First-principles data

MnSb₄S₇ (space group C2/m) by r2SCAN+rVV10 => mean spins with what they induce (Mn) 5 μB
MnPt3Al (space group C2/c) by DFT (r2SCAN) => plasma frequency 3.92 eV, rms Fermi velocity 5.16 ×10⁵ m/s, resistivity times mean free path 17.3 ×10⁻¹⁶ Ω m², lowest plasma frequency 3.56 eV, highest plasma frequency 4.35 eV, resistivity times mean free path along best axis 14.1 ×10⁻¹⁶ Ω m²
Zn2Fe2OTe3 (space group P-4m2) by DFT (r2SCAN) => sizes of spin moments (with spin-orbit coupling, Fe) 3.18 μB
CaPd2Bi (space group Pmmn) by DFT (r2SCAN) (remark: elastically unstable) => elastic constant (C44) -0.6 GPa, elastic constant (C55) 19.2 GPa, elastic constant (C66) 27.7 GPa
SrCu₃Ga (space group Imma) by DFT (r2SCAN) => colour CIELAB (L*) 84, colour CIELAB (a*) 3, colour CIELAB (b*) 7, colour CIELAB (C*) 7
Ca₇La₄Ge₆ (space group C2/m) by DFT (r2SCAN) => net moment 0.00 μB/atom
NbBrCl₃ (space group C2/m) by r2SCAN+rVV10 => bulk over shear modulus 1.94, longitudinal sound speed 2.93 km/s, transverse sound speed 1.62 km/s, mean sound speed 1.81 km/s, Debye temperature 182 K, minimum lattice thermal conductivity 0.39 W/(m K)
Zr₆ZnAs₂ (space group P-62m) by DFT (r2SCAN) => reflectance (450 nm) 45 %, reflectance (550 nm) 52 %, reflectance (633 nm) 56 %, reflectance (650 nm) 56 %
CaCu₉Cd₂ (space group P4/mbm) by DFT (r2SCAN) => states at the Fermi level 0.37 per eV per atom
Fe₂CoPt₆ (space group Fmmm) by DFT (r2SCAN) => states at the Fermi level per eV per atom of its element (Fe 3d) 0.45, states at the Fermi level per eV per atom of its element (Co 3d) 0.42, states at the Fermi level per eV per atom of its element (Pt 5d) 0.31
Cs₂KMnCl₆ (space group I4/mmm) by r2SCAN+U+rVV10 => distance to the next valence band of its spin 0.57 eV, distance to the valence top of the other spin 0.61 eV
NaRh₂GeAs (space group I4mm) by DFT (r2SCAN) => permittivity at 633 nm (ε1) 8.1, permittivity at 633 nm (ε2) 16
Sc2Ni3Si2 (space group Pbam) by DFT (r2SCAN) => volume 13.9 Å³/atom
Ca₄Rh₄Si₃ (space group C2/c) by DFT (r2SCAN) => resistivity times mean free path along worst axis 38.3 ×10⁻¹⁶ Ω m²
CoHC₅O₄ (space group C2/m) by DFT (r2SCAN) => field gradient Vzz (Co) -7.36 ×10²¹ V/m², field gradient's asymmetry (Co) 0.63, quadrupole coupling size (Co) 74.7 MHz, highest NQR line (Co) 15.3 MHz, field gradient Vzz (H) 2.86 ×10²¹ V/m², field gradient's asymmetry (H) 0.04
CrAm₆Si₂S₁₄ (space group P3) by DFT (r2SCAN) => field gradient Vzz (Cr) 0.85 ×10²¹ V/m², field gradient's asymmetry (Cr) 0.00, quadrupole coupling size (Cr) 3.09 MHz, highest NQR line (Cr) 1.55 MHz
CaPt₂Si (space group P6₂22) by DFT (r2SCAN) => reflectance (450 nm) 46 %, reflectance (550 nm) 41 %, reflectance (633 nm) 43 %, reflectance (650 nm) 46 %
Ni3Sb2Te2 (space group C2/m) by DFT (r2SCAN) => colour CIELAB (L*) 81, colour CIELAB (a*) 2, colour CIELAB (b*) 7, colour CIELAB (C*) 7
BaIn₄Sn₃ (space group P4/mmm) by DFT (r2SCAN) => resistivity times mean free path along worst axis 101 ×10⁻¹⁶ Ω m²
TeO₂ (space group C2) by DFT (r2SCAN) => distance to the next valence band 0.27 eV
Sr3Mg2In3 (space group Immm) by DFT (r2SCAN) => nearest neighbours (Mg–In) 3.01 Å, nearest neighbours (Sr–Mg) 3.38 Å, nearest neighbours (Sr–In) 3.48 Å
Na₂SrInF₈ (space group Pmmm) by hybrid DFT (HSE06) => calculated band gap 0.00 eV
SrCuGa₄ (space group Cmcm) by DFT (r2SCAN) => nearest neighbours (Cu–Ga) 2.42 Å, nearest neighbours (Ga–Ga) 2.62 Å, nearest neighbours (Sr–Ga) 3.04 Å
Ca₅Cu (space group P4/mmm) by DFT (r2SCAN) => volume 35.5 Å³/atom